Simulation summary

According to AM05, Ta2W3Ru4 (space group P-3m1, #164) has a ΔE_f of 0.1 eV per atom.
According to r2SCAN-L, SrPbCl4 (space group P4/mmm) has a ΔE_f of -2.1 eV per atom.
According to PBEsol, CuAgSn8 (space group C222, #21) has a ΔE_f of 0.0 eV per atom.
At the PBEsol+D3(BJ) level, BaGaPO (space group P3m1) shows a ΔE_f of -1.6 eV per atom.
At the MACE-MPA-0 (machine-learned potential) level, Na6O2S (space group P-31m, #162) shows a ΔE_f of -1.2 eV per atom.
At the PET-OMAD-S (machine-learned potential) level, ordered RuAl0.75Ga0.25 (space group Im-3m, #229) shows a ΔE_f of -0.6 eV per atom.
According to r2SCAN, Lu3Sc3TaO12 (space group R3, #146) has a ΔE_f of -3.6 eV per atom.
At the SevenNet-l3i5 (machine-learned potential) level, SnB2TiO6 (space group R-3, #148) shows a ΔE_f of -2.4 eV per atom.